First-principles data

With r2SCAN meta-GGA, we obtain for ordered Sr0.5Ca0.5Cu2Al3 in P6/mmm, no. 191 a ΔH_mix relative to SrCu2Al3 (P6/mmm) and CaCu2Al3 (P6/mmm) of 2.533 meV per atom.